Computed values

Task: estimate the PBE0 result for SnGeSi$_5$C in I-4.
Answer: energy of mixing from Ge2Si5C and Sn2Si5C in the I-4 structure -16.63 meV/atom